Calculated properties

Within hybrid DFT (HSE06), a H atom occupying an O lattice site in zircon-type HfSiO4 (remark: the carriers may be the host's own; a further charge may be stable; this method missed its lab check) is found to have a highest thermodynamically stable charge state of 1 e and a lowest charge state that is stable of -1 e.